Calculated properties

reaction Ti(CH3CH(CH3)O)4* + H* → Ti(CH3CH(CH3)O)3* + CH3CH(CH3)OH* on Si/Ti-terminated C54-TiSi2(131) (axes a < b < c)
functional: rev-vdW-DF2
remark: the saddle is only one stage's, and another may be higher; DFT didn't follow the whole path
Ti–O distance in the transition state, breaking bond: 2.37 Å
r(O···H) of the newly forming bond in the transition structure: 1.29 Å
TS imaginary mode frequency with a frozen slab (absolute value): 1296 1/cm
net Bader charge on the adsorbate in the activated complex: -0.28 e
change in forward activation energy on including zero-point energy: -0.05 eV

reaction Ti(CH3CH(CH3)O)2N* → Ti(CH3CH(CH3)O)N* + CH3CH(CH3)O* on N/Ti-terminated TiN(100)
functional: rev-vdW-DF2
Ti–O distance in the transition state, breaking bond: 3.51 Å
TS imaginary mode frequency with a frozen slab (absolute value): 24 1/cm
net Bader charge on the adsorbate in the activated complex: -0.94 e
change in forward activation energy on including zero-point energy: -0.03 eV